Computed values

Crystal  Space group  Case  Theory  Remark  Result
adsorbate-free TiN(100)  -  ordered monolayer of the phosphonic acid C12H11O3P (R-PO(OH)2 → RPO3H* + ½ H2, R = biphenyl-4-yl)  optB88-vdW on rev-vdW-DF2 geometries  not checked against measurements; a small difference, which magnifies errors  ΔE_rxn per additional molecule for a coverage change from 3.20 to 3.74 nm⁻² (exothermic if negative) -5.3 eV; ΔE_rxn per additional molecule for a coverage change from 3.74 to 4.48 nm⁻² (exothermic if negative) -3.4 eV
gas-phase dissociative ionization e⁻ + SiEt(OMe)2 → SiEt(OMe)⁺ + OCH3 + 2 e⁻  -  -  B2GP-PLYP-D3(BJ)//ωB97X-D3(BJ)  not checked against measurements  thermodynamic energy threshold E_thr at 0 K 11.03 eV
amorphous InZnO_x (In/Zn = 1/3)  -  O atom (bonded to 1 In and 3 Zn; 3.51 Å from the defect) (the lower in coupling of 2 such) at an O vacancy (charge +2; the missing O was bonded to 2 In and 2 Zn; nearest metals Zn at 1.8 Å, Zn at 2.4 Å, In at 2.6 Å, Zn at 2.6 Å and In at 2.7 Å)  LAK on r²SCAN geometries  such values missed their lab check; a learned potential made the glass  NQCC C_Q for ¹⁷O -2.21 MHz
plasma-free (thermal) ALD of Mo on Mo(110) (dosing order: CpMo(NO)(CO)2, O₃, H₂)  -  doses: 10 Pa for 2 s then 100 Pa for 10 s then 100 Pa for 10 s, with 5 s purges  a mean-field microkinetic model on RPBE//rev-vdW-DF2 (worse than guessing on published processes)  this model missed its lab check; the model has no sink for the precursor's carbon, so any that stays limits growth; saturation is unsure, as dense layers rebuild the surface; no growth of Mo, with solid Mo4O11 favoured; that may be false, as this functional puts deposition too far uphill  net number of Mo atoms deposited per unit area per cycle at 100 °C 0.00 atoms/nm²
S in place of one Rh atom 2.2 Å below the stepped Rh(211) surface  -  S relaxes off the site  RPBE on rescaled rev-vdW-DF2 geometries  the same calculation in rev-vdW-DF2 missed its lab check on pure metals; metastable, as the impurity lies over 1 eV lower away from the site; reference state: run without spin, though it may be magnetic  energy of segregation from the corresponding site 4.5 Å deep to this site (negative if favorable) -0.71 eV
gas-phase reaction Si(CH3)3(N(CH3)2) + SiF(OSiH3)3 → SiF(CH3)3 + Si(OSiH3)3(N(CH3)2)  -  second reactant: a molecular model of a fluoride; surface modeled: silica  transition-state theory with Eckart tunneling on ωB97M-V//ωB97X-D3(BJ)  not checked against measurements  log10 per-collision reaction probability (HPL, 100 °C) -18.8; log10 per-collision reaction probability (HPL, 200 °C) -16.7; log10 per-collision reaction probability (HPL, 300 °C) -15.2; log10 per-collision reaction probability (HPL, 400 °C) -14.1
gaseous TiCl2(OMe)2  -  name: dichlorodimethoxotitanium  binary-encounter-Bethe (BEB) theory on Hartree-Fock orbitals with an ωB97M-V threshold  not checked against measurements; Hartree-Fock's electronic state may differ from DFT's  peak electron-impact total ionization cross section (TICS) 17.0 Å²; E(σ_max) for electron-impact ionization 81 eV
AlN(10-10), with one NH2 on each top Al and one H on each top N  -  band of the bend of NH bonded to three Al (the highest in wavenumber of 3 such; one mode per cell) at the reacting site after the step N-H* + HfCl4 → N-HfCl3* + HCl, 0.9 nm² cell  r²SCAN+rVV10  not checked against measurements; noisy force constants; the product may have lower forms  surface-normal component of the infrared intensity per cell 0.3 km/mol
ruthenium  Fm-3m, #225  [100] tensile deformation with full transverse and shear relaxation  DFT-r2SCAN  -  strain energy at 1% tensile strain 1.4 meV/atom; strain energy at 2.5% tensile strain 8.5 meV/atom; strain energy at 5% tensile strain 33.7 meV/atom
InGaZnO₄ with an amorphous structure  -  Ga atom (neighbours O at 1.81, 1.84 and 1.88 Å; H at 1.59 Å; nearest metal Ga at 2.81 Å; 1.59 Å from the defect) at interstitial H (charge -1; as H on metal; nearest metals Ga at 1.6 Å, Ga at 2.1 Å, Zn at 3.3 Å, In at 3.3 Å and Ga at 3.3 Å)  HSE06 ΔSCF on r²SCAN geometries  not checked against measurements; a learned potential made the glass; usually not the lowest form at this charge; without the cell's charged background, about 0.2 eV higher per unit of positive charge  gallium 2p core-level binding energy minus its mean value in the film without defects -0.43 eV
6-atom Pd cluster on the W(110) surface  -  before reaction with the surface  RPBE  the same calculation in r2SCAN+rVV10 missed its lab check  energy of the heaped or upright form less the flat-lying form 1.84 eV
polar orthorhombic (Pca21) Hf₀.₅Zr₀.₅O₂ with Ta on 3.12% of the cation sites and N on 1.56% of the anion sites  -  fully relaxed Zr₁₆Hf₁₅TaO₆₃N supercell, one special quasi-random structure  r²SCAN+rVV10  -  effective CN of Ta 6.5; mean bond length at Ta sites 2.057 angstrom; effective CN of Hf 6.8; mean bond length at Hf sites 2.133 angstrom; effective CN of Zr 6.7; mean bond length at Zr sites 2.146 angstrom
SiGe (F-43m) with Al replacing 3.12% of the Si atoms (7.3×10²⁰ cm⁻³)  -  chemically ordered alloy, periodic neutral impurities, r2SCAN lattice of the undoped host, spin-orbit coupling neglected  HSE06 on r²SCAN geometries  not checked against measurements  Fermi level position below the VBM in a rigid-band model of the undoped host with the same number of holes 0.291 eV; DOS(EF) of the pristine host under equivalent rigid-band hole doping 4e+21 per eV per cm³
pristine C54 TiSi₂(001)  -  C atom (in CH3; bonded to 3 H, and to Si of the surface) of reacted InMe3 (split into C2H6In (on Si and Ti) and CH3 (on Si)), surface coverage 0.64 nm⁻²  RPBE ΔSCF on r²SCAN+rVV10 geometries  its lab check passed, but had no case like this; the thin slab distorts; the surface is metastable, as it has a lower form; other products may be lower  C 1s core-electron binding energy (CEBE) from EF on a scale anchored to one measured line 284.16 eV
ScZn12  I4/mmm  -  rev-vdW-DF2  not checked against measurements  ΔfH at T = 298 K within the harmonic approximation -0.134 eV/atom
WCl₆ adsorption on Si(100)-2×1 with a single H on each atom of every dimer  -  molecularly adsorbed at 0.85 per nm²  r²SCAN+rVV10  not checked against measurements; the gap nearly closes, so it's sensitive to the cell and method  adsorption energy, negative when adsorption is favourable -0.54 eV
wurtzite beryllium oxide  P6₃mc, #186  Mg replacing Be, electrically neutral, 1x10^20 defects/cc  HSE06 (partly with r²SCAN force constants) + T-matrix and Boltzmann transport  the same calculation in r2SCAN missed its lab check  average defect scattering rate of 3 THz phonons from the force-constant difference alone 0.63 ns⁻¹; average defect scattering rate of 4 THz phonons from the force-constant difference alone 2.4 ns⁻¹; average defect scattering rate of 6 THz phonons from the force-constant difference alone 22 ns⁻¹; average defect scattering rate of 8 THz phonons from the force-constant difference alone 120 ns⁻¹; average defect scattering rate of 12 THz phonons from the force-constant difference alone 67 ns⁻¹; average defect scattering rate of 16 THz phonons from the force-constant difference alone 37 ns⁻¹
pristine Pd(111) surface  -  etch step CF4(g) → CF3 (on 1 Pd) + F (on 3 Pd) (CF4 breaking its C-F bond), 1.05 nm² surface cell  r²SCAN+rVV10  r2SCAN+rVV10's magnetism here may be an artefact  zero-point energy contribution to the activation energy from the adsorbed state -0.11 eV; ZPE(TS) − ZPE(separated reactants) -0.10 eV; zero-point vibrational energy correction to the adsorption energy before reaction 0.01 eV; zero-point vibrational energy correction to the reaction energy, separated reactants to product -0.07 eV
HfO₂ in the antipolar Pbca structure with a cation-site Ce doping level of 3.12%  -  fully relaxed Hf₃₁CeO₆₄ supercell, one special quasi-random structure  r²SCAN+rVV10  not checked against measurements  ΔE relative to the polar Pca2_1 phase -18.0 meV per formula unit
AlCu  C2/m, #12  Al vacancy, Al 4i site having Cu as its 1NN at 2.50 Å, cell setting with β = 125°  RPBE + dilute-defect thermodynamics  not checked against measurements  E_f,eff (low T, stoichiometric composition) 1.37 eV
CH₃NC(CH₂)NCH₂* → CH₃NCCH₂* + CH₂N* on Si-terminated RhSi(011) (MnP type, lattice parameters b < a < c)  -  -  r²SCAN+rVV10//rev-vdW-DF2  the same calculation in rev-vdW-DF2 missed its lab check  barrier height from the adsorbed reactant to the transition state 0.96 eV
the gas-phase abstraction SiH3N(CH3)2 + CH3 → SiH3N(CH2)(CH3) + CH4  -  -  PW6B95-D3(BJ)//ωB97X-D3(BJ)  -  ΔrH(298 K) -62.8 kJ mol⁻¹
amorphous In-Zn oxide (In:Zn = 1:5)  -  O atom (bonded to 1 In and 3 Zn; 3.47 Å from the defect) at interstitial H (charge -1; as H on metal; nearest metals Zn at 1.6 Å, Zn at 1.7 Å, Zn at 2.7 Å, Zn at 2.7 Å and Zn at 2.8 Å)  HSE06 on r²SCAN geometries  such values missed their lab check; a learned potential made the glass; usually not the lowest form at this charge  NQCC C_Q for ¹⁷O -2.30 MHz
2H-WS2  P63/mmc  Be on W's site  r²SCAN+rVV10  -  minimum Be–S interatomic distance in charge state 0 2.03 angstrom; displacement of Be from the lattice site in charge state 0 0.82 angstrom
wurtzite-type GaN with scandium substituted on 50% of the cation sites  -  biaxially strained (-2%) (0001) film, single Ga₂₄Sc₂₄N₄₈ SQS, coherent polarization reversal through the layered hexagonal phase  DFT-r2SCAN  the same calculation in r2SCAN+rVV10 missed its lab check; real films switch at far lower fields  ideal coercive field from the steepest point of the switching energy profile, forward 23.6 MV/cm; homogeneous-switching coercive field from the path's steepest slope, backward 23.3 MV/cm
gas-phase electron-impact dissociative ionization e + SiF₃(OCH₂CF₃) → SiF₃⁺ + OCH₂CF₃ + 2e  -  -  r²SCAN-D4//ωB97X-D3(BJ)  not checked against measurements  thermodynamic energy threshold E_thr at 0 K 14.30 eV
thermal ALD of RhAl on Al/Rh-terminated RhAl(110) from RhCp(CO)2, then AlI3, then H2  -  doses: 10 Pa for 2 s then 100 Pa for 10 s then 100 Pa for 10 s, with 5 s purges  a mean-field microkinetic model on r²SCAN+rVV10//rev-vdW-DF2 (worse than guessing on published processes)  this model missed its lab check; the model has no sink for the precursor's carbon, so any that stays limits growth; self-limited growth  net number of Al atoms deposited per unit area per cycle at 300 °C 4.0 atoms/nm²; net number of Rh atoms deposited per unit area per cycle at 300 °C 4.0 atoms/nm²; net number of Al atoms deposited per unit area per cycle at 400 °C 4.0 atoms/nm²; net number of Rh atoms deposited per unit area per cycle at 400 °C 4.0 atoms/nm²
gas-phase reaction Mo(NEt2)6 + NH3 → Mo(NH2)(NEt2)5 + HNEt2  -  -  transition-state theory on ωB97M(2)//PBE0-D3(BJ)  not checked against measurements; a species has a lower, rearranged form; the barrier from the reactants' complex may be much higher  log10 of the pseudo-first-order rate constant in s⁻¹ at 100 Pa of co-reactant and 200 °C -32.0; log10 of the pseudo-first-order rate constant in s⁻¹ at 100 Pa of co-reactant and 300 °C -26.1; log10 of the pseudo-first-order rate constant in s⁻¹ at 100 Pa of co-reactant and 400 °C -22.0
dissociative ionization of gas-phase SiH(OSiH₃) by electron impact to give Si(OSiH₃)⁺ + H + 2e⁻  -  -  B2GP-PLYP-D3(BJ)//ωB97X-D3(BJ)  not checked against measurements  thermodynamic energy threshold E_thr at 0 K 9.23 eV
amorphous hydrogenated silicon carbonitride (a-SiCN:H) containing 21 at.% hydrogen (Si₄₆N₃₂C₂₆H₂₈ model)  -  one Kr atom, at the bottleneck in one glass model, encircled by 8 Si, 4 C and 4 N atoms, centred 1.57 Å from the closest atom of the undistorted host, tightest contact 2.20 Å from guest Kr to host H  PBE0-D3(BJ) on r²SCAN+rVV10 geometries  not checked against measurements; the glass is a bond-switching model  permeation activation energy EP (maximum along the most favorable pathway through the glass, measured from the free gas) 2.39 eV; diffusion activation energy ED (maximum along the most favourable pathway through the glass, measured from the most stable site) 2.74 eV
CH₃CH₂O/Cu(111) adsorption system  -  -  rev-vdW-DF2  -  total net Bader charge summed over the adsorbate atoms -0.55 e; work function change upon adsorption at one adsorbate per 0.9 nm² -0.59 eV; highest harmonic vibrational frequency of the adsorbate 3007 cm^-1
cyclo-CCCHCHCH adsorbed on the Al/Ni-terminated NiAl(110) surface  -  -  rev-vdW-DF2  -  shortest interfacial C–Ni bond, adsorbate C to surface Ni 1.99 angstrom; shortest interfacial C–Al bond, adsorbate C to surface Al 2.04 angstrom; longest carbon-carbon bond length in the adsorbate 1.53 angstrom; length of the C–H bond in the adsorbed state 1.09 angstrom